Simulation summary

* the aqueous equilibrium [Sc(C2O4)(H2O)5]⁺ + C2O4²⁻ ⇌ [Sc(C2O4)2(H2O)3]⁻ + 2 H2O, ligand, in any protonation state: oxalate: ωB97M-V/SMD//B3LYP-D4 with no outer waters (remark: this method missed its lab check; the method's mean absolute error on like measurements is 9.3 log units) log10 of the complex formation constant at 25 °C 16.6, standard Gibbs energy of reaction (ΔrG°) at 25 °C -94.8 kJ/mol